DFT results

Calculations on Mn2Cu3Ge (space group P63/mmc) with r2SCAN with spin–orbit coupling yield an orbital moment μL of Mn with magnetisation parallel to [120] of 0.006 μB and an orbital moment per Mn atom (M ∥ c) of 0.012 μB. Calculations on RaMn(CO3)F2 (space group P63/m) with r2SCAN with spin–orbit coupling yield an orbital moment per Mn atom (M ∥ c) of 0.001 μB and an orbital moment per Mn atom (M ∥ a) of 0.002 μB.